Compound, Space group, Method, Theoretical band gap Eg [eV]
Ca₃AsP₂, "P6̄2m, No. 189", DD-r2SCANH with spin-orbit coupling, 1.1
Zn₂Ge₃O₈, "P4₃32, No. 212", HSE06 hybrid DFT, 4.6